Q: What does r²SCAN+U give for Cu₃Fe₄CmO₁₂ [No. 204]?
A: The electrons per atom (filled shells, Cu 3d) is 9.1, the band centre from the valence band top (filled shells, Cu 3d) is -3.97 eV, the electrons per atom (filled shells, Fe 3d) is 5.6, the band centre from the valence band top (filled shells, Fe 3d) is -5.60 eV, the electrons per atom (filled shells, Cm 6d) is 1.1 and the band centre from the valence band top (filled shells, Cm 6d) is -3.44 eV.

Task: estimate the r2SCAN result for Ba5In9 [Cmcm].
Answer: electrons per atom (filled shells, Ba 5p) 5.9, band centre from the Fermi level (filled shells, Ba 5p) -14.10 eV, electrons per atom (filled shells, In 5s) 1.3, band centre from the Fermi level (filled shells, In 5s) -5.44 eV, electrons per atom (filled shells, In 5p) 2.5 and band centre from the Fermi level (filled shells, In 5p) -2.03 eV

Q: What does r2SCAN give for Gd₂O₉W₂ [No. 63]?
A: The electrons per atom (filled shells, O 2p) is 4.8 and the band centre from the valence band top (filled shells, O 2p) is -2.56 eV.

Task: estimate the r2SCAN result for Ni3RhGe2 [Pmc21].
Answer: electrons per atom (filled shells, Ni 3d) 8.9, band centre from the Fermi level (filled shells, Ni 3d) -2.00 eV, electrons per atom (filled shells, Rh 4d) 8.4, band centre from the Fermi level (filled shells, Rh 4d) -2.87 eV, electrons per atom (filled shells, Ge 4s) 1.4 and band centre from the Fermi level (filled shells, Ge 4s) -9.98 eV